DFT results

a-InGaZnO (In:Ga:Zn = 2:3:1), In atom (with a share of the trapped electrons; neighbours O at 2.14, 2.16, 2.17 and 2.28 Å; nearest metal In at 2.95 Å; 1.53 Å from the defect) at an O vacancy holding one H (charge -1; as H on metal; the missing O was bonded to 2 In, 1 Ga and 1 Zn; nearest metals In at 1.5 Å, In at 1.8 Å, In at 2.6 Å, In at 2.8 Å and Ga at 3.4 Å) by HSE06 on r²SCAN geometries (remark: such values missed their lab check, which had only other elements; a learned potential made the glass; metals trap two of the electrons, and in HSE06 such forms are almost never as stable as charge +1) => C_Q(¹¹⁵In) -101 MHz, quadrupole asymmetry parameter η 0.78
glassy InGaZnO4, O atom (bonded to 1 In and 2 Ga at 1.84 to 2.21 Å), pristine structure from quench run 8 by LAK on r²SCAN geometries (remark: such values missed their lab check; a learned potential made the glass) => C_Q (e²qQ/h) of ¹⁷O 5.82 MHz